Calculations on a neutral gallium vacancy (V_Ga) in cesium gallium hydride CsGaH4 (#62) (48-atom cell) with GGA-PBEsol yield a total magnetization of the cell of 1 μB and a maximum local spin moment of 0.009 μB.